Computed values

- TaNbN (space group P21/m): HSE06 calculated band gap 0.0 eV
- Mo2SSe2Te (space group Cm), sheet, 2 layers: LDA calculated band gap 1.2 eV